Computed values

LAK predicts that WMo3STe7 (Pm, No. 6) (strained +6.75% in shear between [010] and [001]) has an electronic density of states near the Fermi level (within about 0.4 eV) of 0.254 states/eV per atom.